1. La3SbBiAs (C2/c, no. 15), pressure: 0.5 GPa: PET-MAD-S 1.6 (machine-learned potential) lowest zone-center optical phonon frequency (negative if imaginary) 63.28 1/cm
2. InAl6P7 (Imm2, no. 44): r2SCAN volumetric mass density 2.760 g/cm³, mean NN distance 2.380 Å, unit-cell parameter a 3.913 Å, b-axis lattice constant 27.42 Å, lattice parameter c 5.534 Å, mean Al-site bond distance (CN = 4) 2.377 Å
3. lithium tetracyanoborate (P-43m, no. 215): B3LYP theoretical band-gap energy 8.39 eV
4. CaLaPdCu (F-43m, no. 216): PBEsol density of states within about 0.2 eV of the Fermi energy 0.648 states/eV per atom, average band velocity magnitude at EF 4.973 10⁵ m/s, GH 24.64 GPa, Young's modulus (Voigt–Reuss–Hill average) 65.46 GPa, C11 95.47 GPa, C12 47.60 GPa
5. LaY2LuO6 (P3m1, no. 156): HSE06 theoretical minimum direct band gap 5.836 eV
6. Rb2InSbTe4 (P2/m): r2SCAN (remark: doubtful) static relative permittivity 32.8
7. ZrRhBi (F-43m, no. 216): SCAN CBM effective mass 1.57 mₑ
8. ordered HfSe1.5S0.5 (P-3m1, no. 164): r2SCAN+D3(BJ) volumetric mass density 7.049 g/cm³, mean NN distance 2.616 Å, unit-cell parameter a 7.439 Å, lattice parameter c 6.154 Å, average nearest-neighbor distance around S (CN = 3) 2.552 Å, average nearest-neighbor distance around Se (CN = 3) 2.664 Å
9. ordered MgSe0.8Te0.2 (R3m, no. 160): HSE06 volumetric mass density 3.381 g/cm³, mean NN distance 2.594 Å, unit-cell parameter a 4.279 Å, lattice parameter c 52.51 Å, mean Mg-site bond distance (CN = 4) 2.624 Å
10. Al4PAs2Sb (R3m, no. 160): GFN1-xTB (tight binding) cell volume per atom 22.4 Å^3/atom
11. InGaS3 (Cmc21), -3% uniaxial strain along [100]: LDA (remark: without LO-TO splitting) highest phonon wavenumber at q = 0 (without LO–TO splitting) 392 1/cm
12. LuHBr (R-3m): r2SCAN (remark: doubtful: it includes the strain energy of another functional's geometry) formation energy per atom -1.41 eV/atom
13. NaAgZnSnS4 (I-4, no. 82): PBEsol formation energy per atom -0.59 eV/atom
14. Mg3ZnSe2Te2 (R3m, no. 160): PBEsol C13 29.20 GPa, C33 74.28 GPa, C44 13.53 GPa, νH 0.339, longitudinal sound speed in the polycrystalline material 4.034 km s⁻¹, transverse wave speed cT in a polycrystalline solid 1.990 km s⁻¹
15. CaGa2SiN4 (I-42m), at 6 GPa: PBEsol static relative permittivity 11.9
16. GaPTe2Se2 (P1, no. 1): PBEsol formation energy per atom -0.12 eV/atom